formula; space group; system; functional; remark; surface energy σ [J/m²]
MgPbS3Sn (11-20); P3m1; 9.9 Å thick; DFT-r2SCAN; doubtful: it includes the strain energy of another functional's geometry; 0.36
AgAl (001); P21/m; 13.3 Å thick; r2SCAN+D3(BJ)-ATM+SOC; doubtful: it includes the strain energy of another functional's geometry; 1.19
GeTe2Y3 (11-20); P-3m1; 8.5 Å thick; DFT-HSE06; doubtful: it includes the strain energy of another functional's geometry; 1.04
CrNa3O4 (100); I-42m; 12.5 Å thick; DFT-r2SCAN; -; 0.70
IrMgPtTi (100); I-4m2; 4.1 Å thick; DFT-PBEsol; -; 1.88
AgIn4La5 (101); P4/mmm; 10.9 Å thick; HSE12; doubtful: it includes the strain energy of another functional's geometry; 1.10
Al5Co2Ta (100); I4/mmm; 5.8 Å thick; DFT-PBEsol; -; 2.31
Co3NiAl3; R3m; (11-20) surface, 6.6 Å film; MEAM (force field); -; 1.54
AgCa2Mg3 (10-10); P63/mmc; 15.8 Å thick; DFT-PBEsol; -; 0.72
O5RuW (100); Pmma; 3.8 Å thick; DFT-r2SCAN; -; 0.73
CaCu2Mg2 (100); I4/mmm; 4.2 Å thick; PET-MAD-S 1.6 (machine-learned potential); -; 0.90
HgZn2Se3; Cc; (010) surface, 18.5 Å film; DFT-HSE06; -; 0.26
Ni2AuInSb; P3m1; (11-20) surface, 4.2 Å film; DFT-r2SCAN; -; 0.96
Pd5Se4 (100); P21/c; 12.9 Å thick; PET-OMAD-S (machine-learned potential); -; 1.04
TiV6Mn2; C2/m; (100) surface, 17.6 Å film; DFT (LDA); doubtful: it includes the strain energy of another functional's geometry; 3.53
germanium ditelluride (001); C2/c; 11.5 Å thick; AM05; doubtful: it includes the strain energy of another functional's geometry; 0.30
MoReS2Te2 (110); Imm2; 10.0 Å thick; PET-OMat-S (machine-learned potential); -; 0.55
WSb2S; C2/m; (010) surface, 6.4 Å film; DFT-r2SCAN; -; 0.89
Co2NiSi4Ti2 (11-20); P-3m1; 7.6 Å thick; DFT-PBEsol; -; 2.00
AsAuHLa (11-20); P3m1; 13.0 Å thick; DFT-PBEsol; -; 0.89
YInO3; Pnma; (100) surface, 11.6 Å film; DFT-r2SCAN; -; 1.38
La2Rh2Pd; P4/mbm; (100) surface, 11.0 Å film; DFT-PBEsol; -; 1.22
W2Mo3; I4/mmm; (110) surface, 8.9 Å film; EAM (force field); -; 2.35
La2N2Pt (110); I4/mmm; 10.5 Å thick; vdW-DF-cx; doubtful: it includes the strain energy of another functional's geometry; 1.03
PtRhW (100); Imm2; 4.1 Å thick; DFT-PBEsol; -; 2.97
Mo4W3 (110); C2/m; 4.3 Å thick; MACE-MPA-0 (machine-learned potential); -; 3.03
ScAgF4; P21/c; (110) surface, 9.7 Å film; PET-MAD-S 1.6 (machine-learned potential); -; 0.51
Al3Co2PtZr3 (10-10); P-62m; 12.0 Å thick; DFT-HSE06; doubtful: it includes the strain energy of another functional's geometry; 2.24
ordered ScAs0.5Sb0.5 (110); P4/mmm; 16.9 Å thick; DFT-PBEsol; -; 0.62
CdHgSSe; P3m1; (11-20) surface, 6.3 Å film; PET-OMat-S+D3(BJ) (machine-learned potential); -; 0.38
HfRuSc4 (110); P4/mmm; 9.0 Å thick; DFT-PBEsol; -; 1.49
RbZnP; P-6m2; (11-20) surface, 10.1 Å film; r2SCAN+D3(BJ); -; 0.61